At the SevenNet-l3i5+D3(BJ) (machine-learned potential) level, In2CF2 (space group R-3m) shows a volume of 14.4 Å^3/atom.
At the r²SCAN-L level, Ag₄Cd₄Bi (space group I4/mmm) (remark: doubtful: it includes the strain energy of another functional's geometry) shows a formation enthalpy of 0.03 eV/atom.
At the r2SCAN level, C5FeS5 (space group C2/c) shows a hole effective mass (harmonic mean over directions) of 2.041 m0.
According to PBEsol+SOC, Zr2CoNiSb2 (space group P-4m2) (on the lattice of Zr2CoNiBi2) has a computed energy band gap of 0.00 eV.